Compound & Space group & Theory & Result & measured \\
\hline
orthorhombic thallium metavanadate & Pbcm, #57 & r2SCAN+U & density 6.04 g/cm³ & density 6.09 g/cm³ (290 K) \\
triclinic MnPd$_{15}$Se$_{32}$ & P1, #1 & r2SCAN+rVV10 & density 6.66 g/cm³; energy above competing phases 26 meV/atom; cohesive energy 3.58 eV/atom; states at Fermi level 0.07 per eV per atom & - \\
tetragonal Hf$_{2}$HTe & P4/nmm, #129 & r²SCAN & density 10.77 g/cm³; energy above competing phases 68 meV/atom; cohesive energy 4.94 eV/atom; states at Fermi level 0.29 per eV per atom & - \\
Ca5P3 & P63/mcm & r2SCAN+rVV10 & density 2.49 g/cm³; energy above competing phases -31 meV/atom; cohesive energy 3.99 eV/atom; states at Fermi level 0.05 per eV per atom & - \\